Calculated properties

Decohesion at a (100) layer of interstitial boron atoms in Cu (copper) (Fm3̄m, No. 225) (B coverage 3.92 atoms nm⁻² or 1 per 4 primitive 1×1 cells, no net cell charge, cleavage through a 1.79 Å interlayer gap) was studied in DFT-r2SCAN (remark: not checked against measurements), where its change in relaxed work of separation per B atom (bulk-to-surface segregation energy, negative if embrittling) equals -0.87 eV, its relative change in relaxed work of separation with respect to the pure crystal equals -15.6 % and its relaxed W_sep (total for the two surfaces) equals 2.94 J/m^2.